{"formula": "diamond cubic Si", "case": "F interstitial defect adjacent to a C interstitial defect, charge 0, Cs symmetry, local vibrational mode: the 2nd highest of 3", "xc": "r2SCAN meta-GGA", "ν_harm [cm⁻¹]": 845, "vibrational wavenumber in the harmonic approximation using a cell with 64 sites and a single k point [cm⁻¹]": 849, "harmonic frequency with ¹³C substituted for ¹²C at the defect C atom [cm⁻¹]": 819}
{"formula": "gas-phase reaction CoI2 → CoI + I", "xc": "a collision-limit estimate on r2SCAN-D4//PBE0-D3(BJ)", "remark": "not checked against measurements; spin-orbit coupling is treated only roughly", "upper-limit estimate of log10(k_∞ / s⁻¹) at T = 200 °C": -16.4, "upper-limit estimate of log10(k_∞ / s⁻¹) at T = 300 °C": -10.7, "upper-limit estimate of log10(k_∞ / s⁻¹) at T = 400 °C": -6.7}
{"formula": "reaction As(CF₃)(g) + e⁻ → As⁺(g) + CF₃(g) + 2e⁻", "xc": "PBE0-D3(BJ)//ωB97X-D3(BJ)", "remark": "not checked against measurements; an atom's spin-orbit lowering may be too small", "thermochemical threshold E_th(0 K) [eV]": 12.12}
{"formula": "reaction of aqueous OH⁻ with Si(SiH₃)₃-F (a cluster model of Si after halogen etching) that breaks the Si-F bond", "case": "2 extra explicit H2O, [etchant] = 1 M, associative pathway", "xc": "r2SCAN-D4/SMD//B3LYP-D4", "remark": "this method missed its lab check; rough, as its top isn't a saddle", "activation free energy at 25 °C (largest rise from the reactants or any earlier minimum) [kJ mol⁻¹]": 33.0, "log10 of the Eyring rate constant per bond (s⁻¹) at 25 °C and 1 M etchant": 7.0}
{"formula": "cassiterite (SnO₂)", "case": "tin–oxygen divacancy, charge -2, atom: O with 2 Sn at 1.92 to 1.94 Å, 2.2 Å from the defect", "xc": "PBEsol ΔSCF on r2SCAN geometries", "remark": "such values missed their lab check", "ΔBE(O 1s) vs. defect-free bulk [eV]": -2.25}
{"formula": "α-cristobalite SiO2(101) with 4.9 single silanols per nm²", "case": "reaction O-GaMe2* + O3 → O-GaMe(CH2-OOOH)* (oxidant's insertion; following O-H* + GaMe3 → O-GaMe2* + CH4; the grafted Ga is bonded to one O and one OH of the surface), 1.63 nm² cell", "xc": "r2SCAN+rVV10", "remark": "not checked against measurements; one determinant describes ozone poorly", "saddle-point energy relative to the separated reactants [eV]": 0.26, "reverse barrier height E_b,rev [eV]": 2.45}
{"formula": "InGaZnO₄ quenched into the amorphous state at 270 K ps⁻¹", "case": "O atom (bonded to 3 In and 1 Zn; 3.94 Å from the defect) at interstitial H (charge -1; as H on metal; nearest metals Ga at 1.6 Å, Zn at 2.3 Å, Zn at 2.5 Å, In at 3.1 Å and Ga at 3.1 Å)", "xc": "LAK on r2SCAN geometries", "remark": "such values missed their lab check; a learned potential made the glass; usually not the lowest form at this charge", "nuclear quadrupole coupling constant C_Q of ¹⁷O [MHz]": -2.01}
{"formula": "W (110), bare", "case": "reaction [C2H6N]* + AlMe3 → Me* + [C2H6N]AlMe2 (AlMe3 = trimethylaluminium) at a full inhibitor layer of bis(dimethylamino)dimethylsilane (bound by SiMe2(NMe2)2 → SiC4H12N* + C2H6N*; 1.3 per nm²), lateral cell area: 1.48 nm²", "xc": "rev-vdW-DF2//r2SCAN+rVV10", "remark": "not checked against measurements; from a constrained structure, not a true saddle", "E_TS − E(separated reactants) [eV]": -0.62}